DFT results

At the DFT-PBEsol level, a P_Te center (site 2 of 3) in ZnCd₅Se₃Te₃ [P3m1, No. 156] (1 in 9) shows a substitution energy of 1.35 eV. At the DFT (r2SCAN) level, a sheet of VSe2 shows an ionization energy of 5.77 eV. At the DFT-PBEsol level, a (010) slab of In₄PdIrBa₂ [Amm2, No. 38] (6.8 Å film) shows a surface energy per unit area of 0.88 J m⁻². According to DFT (r2SCAN), a Si_V⁰ center in VMgSiO₅ [Cc, No. 9] (32-atom cell) has an average outward relaxation of the first-neighbor shell around the defect of -0.154 Å and a greatest distance moved by any host atom of 0.620 Å. At the r²SCAN+rVV10 level, a (110) slab of GaRu₄Sc₅ [P4/mmm, No. 123] (9.1 Å film) shows a work function Φ of 4.12 eV. At the PET-OMat-S (machine-learned potential) level, an Ag_Ru center in GaRhFeRu [F4̄3m, No. 216] (1 in 8) shows a substitution energy of 0.83 eV. According to DFT (r2SCAN), a Cd_Au center in Sn₄AuNi₂ [R3̄m, No. 166] (1 in 4) has a DOS near EF (about ±0.4 eV) of 0.367 states/eV per atom. At the DFT-PBEsol level, a Cd_In center in In₃Au₃Sb [R3̄, No. 148] (1 in 12) shows a substitution energy of 0.10 eV. At the DFT-PBEsol level, an In_Hf center in HfSc₂MgO₆ [R3, No. 146] (1 in 4) shows a total magnetization of the cell of 0.999 μ_B and a largest on-site spin moment of 0.098 μ_B. According to DFT-PBEsol, ZnRh₂Ge [Fm3̄m, No. 225] has a DOS near EF (about ±0.2 eV) of 0.481 states/eV per atom and an average vF of 4.114 10⁵ m/s. According to hybrid DFT (HSE06), a neutral Bi-on-In antisite in Pt9In2Bi [P4/mmm] (24-atom cell) has a DOS near EF (about ±0.4 eV) of 0.305 states/eV per atom. At the HSE06+D3(BJ) level, a Br_I center in SbSI [C2/m, No. 12] (1 in 12) (remark: doubtful: it includes the strain energy of another functional's geometry) shows a substitution energy of -0.15 eV. At the sX-LDA level, Sc2SbTe [P4/mmm] shows a DOS near EF (about ±0.2 eV) of 0.372 states/eV per atom and an average vF of 7.019 10⁵ m/s. According to DFT (r2SCAN), a Ni_N center in AgBC₄N₄ [P4̄3m, No. 215] (1 in 16) has a lattice parameter a of 5.695 Å, a ⟨dNN⟩ at the dopant site of 1.632 Å and a relative variation of the volume per atom of -2.590 %. At the PET-OMAD-S (machine-learned potential) level, GaZnMoTa₂ [Pmc2₁, No. 26] (remark: doubtful: the cell and its end members may not have kept one structure) shows an enthalpy of mixing ΔH_mix from the P4/mbm end members Ta₂MoGa₂ and Ta₂MoZn₂ of -16.91 meV atom⁻¹. At the DFT-PBEsol level, Cu₄Co₃ [R3m, No. 160] shows a net magnetization of 0.67 μB/atom. At the DFT-PBEsol level, a (112̄0) slab of NiFe₄Mn₂ [R3̄m, No. 166] (3.6 Å film) (remark: doubtful) shows a DOS near EF (about ±0.2 eV) of 1.227 states/eV per atom, a spin polarization P close to the Fermi level of -24.40 % and a largest on-site spin moment of 3.527 μ_B. According to r²SCAN+rVV10, a (010) slab of Ge₂Si₂C [Cm, No. 8] (7.2 Å film) has a CBM depth below vacuum of 4.80 eV. According to SOGGA11-X, a Sb_Ge center (site 1 of 2) in Al₂Ge₂O₇ [P2₁/m, No. 11] (1 in 8) has a calculated E_gap (HOMO-LUMO) of 3.205 eV, a total magnetization of the cell of 1 μ_B and a largest on-site spin moment of 0.406 μ_B. At the hybrid DFT (HSE06) level, the (100) surface of BaLaSi2 [Cmcm] (11.4 Å film) shows a calculated bandgap energy of 0.00 eV. At the PET-OMat-S (machine-learned potential) level, Ni₂PdPtSi₂ [P4mm, No. 99] shows a bulk modulus B0 of 194 GPa. At the DFT-PBEsol level, a Heᵢ⁰ center in Zr₄PN₂ [Cmcm, No. 63] (28-atom cell, from the pure elements) shows a defect formation enthalpy ΔHf of 2.90 eV. According to hybrid DFT (HSE06), Zn substituting for Hg in Cd2HgS3 [Cc] (1 in 6) has a calculated largest energy gap near the Fermi level of 1.649 eV and a calculated E_gap (HOMO-LUMO) of 1.649 eV. According to PET-OMat-S (machine-learned potential), an I_Te center (site 1 of 3) in Ca₆SeTe₅ [C2/m, No. 12] (1 in 20) has a substitution energy of 0.26 eV. According to PET-OMat-S (machine-learned potential), a (100) slab of CuRbCl₃ [I4/mcm, No. 140] (3.5 Å film) has a surface energy per unit area of 0.09 J m⁻². According to MS-PBEl, SnGeTe₃ [Ima2, No. 46] has a calculated bandgap energy of 0.00 eV. According to hybrid DFT (HSE06), In₄Al₂N₄SbP [Cm, No. 8] has an average volume per atom of 17.5 Å3/atom. At the r²SCAN+SOC level, the (110) surface of Pt5Cu [P4/mmm] (5.8 Å film) (remark: doubtful: it includes the strain energy of another functional's geometry) shows a surface energy per unit area of 2.07 J m⁻². According to GAM, AlNbTiN [P6̄m2, No. 187] (remark: doubtful: it includes the strain energy of another functional's geometry) has a formation energy per atom of -0.63 eV/atom. At the TPSS level, NbTaSr₂N₂O₄ [I4, No. 79] shows an enthalpy of mixing ΔH_mix from the I4cm end members SrNbNO₂ and SrTaNO₂ of 1.227 meV atom⁻¹. According to hybrid DFT (HSE06), a (112̄0) slab of Nb₃ZrN₄ [P6̄m2, No. 187] (6.0 Å film) (remark: doubtful: it includes the strain energy of another functional's geometry) has a surface energy per unit area of 2.67 J m⁻². According to hybrid DFT (HSE06), delafossite CuCoO2 [R-3m] has a calculated bandgap energy of 2.38 eV.